First-principles data

| Formula | Space group | System | Theory | Strain energy per atom [meV per atom] | σ<sub>uniaxial</sub> (tensile > 0) [GPa] |
|---|---|---|---|---|---|
| CdZnSSe | #156 | -2.4% uniaxial strain along [0001] | LDA | 4.160 | -2.364 |
| β-TaNO | - | -3.6% uniaxial strain along [001], other dimensions held | PET-OMAD-S (machine-learned potential) | 20.68 | -16.90 |